C2H4/c-TaN(100), clean surface, distorted, undissociated, 0.65 molecules/nm² | rev-vdW-DF2 (remark: the thin slab distorts; the surface is metastable, as it has a lower form) | shortest bond from adsorbate C to surface Ta: 2.22 Å